## theta-Al2O3, interstitial S (S_i) diffusion, path: the lowest for long-range travel along one line, charge -2
r2SCAN meta-GGA results
remark: a rival form or path lies close; it may have changed its form; not checked against measurements
migration energy at -2% biaxial strain in the (001) plane: 2.229 eV

## hafnon (HfSiO4), interstitial Fe (Fe_i) diffusion, path: the lowest for long-range travel along one line, charge 0
r2SCAN meta-GGA results
remark: the supercell may bias an open shell's anisotropy; a doubtful electronic state; it may have changed its form; not checked against measurements
migration energy at -2% biaxial strain in the (001) plane: 0.455 eV